{"compound": "In3Li2", "space_group": "R-3m, rhombohedral", "method": "r²SCAN", "width of the spectral range with hyperbolic behavior [eV]": 0.00, "chroma C*": 1, "L* colour parameter": 90, "a* value": -1, "colour coordinate b*": 1, "minimum principal-axis plasma energy ħω_p,min [eV]": 5.12}